DFT results

According to r²SCAN, MoFe3Al6Si2 in P4/nmm has a net magnetization of 0.00 μB/atom.

At the r2SCAN+rVV10 level, InSbTe₂ in No. 166 shows a modulus of elasticity in shear of 25 GPa and a Young's modulus of 63 GPa.

At the r2SCAN+rVV10 level, Sc₂PtS₄ in No. 166 shows a formation energy from the elements of -1.43 eV/atom.

At the r²SCAN level, Al₂Mn in No. 15 (treated as non-magnetic) shows a mean atomic volume of 13.0 Å3/atom.

According to r2SCAN+rVV10, Ni₄Ta₅Se₂ in No. 139 has a mean atomic volume of 15.9 Å3/atom.

At the r2SCAN+rVV10 level, HfFeNS₂ in No. 139 shows a computed band gap of 0.00 eV.

At the r2SCANh level, Cs2BiCu3S4 in P21/m shows a formation energy from the elements of -0.73 eV/atom.

According to r²SCAN, MgCu₄O₃ in No. 25 has a mean atomic volume of 10.7 Å3/atom.

According to r2SCAN+U, Cu2MoO5 in C2/m has a mean atomic volume of 11.6 Å3/atom.

At the r²SCAN level, CoWNb₂B₃(011) in No. 63 shows a workfunction of 4.16 eV.

At the r2SCAN+U+rVV10 level, Sn₂CoO₆ in No. 4 shows a largest atom-resolved magnetic moment of 2.69 μ_B, a saturation magnetization of 0.06 T and an energy change from FM to the most stable non-FM ordering of 15 meV per magnetic atom.

At the r2SCAN+rVV10 level, VSeS in No. 186 (remark: the magnetic order is undecided) shows a net magnetization of 0.00 μB/atom.